Simulation summary

## Ho-V-Sn compound HoV<sub>6</sub>Sn<sub>6</sub> (P6/mmm)
r2SCAN results
reflectance (450 nm): 42 %
reflectance (550 nm): 45 %
reflectance (633 nm): 47 %
reflectance (650 nm): 48 %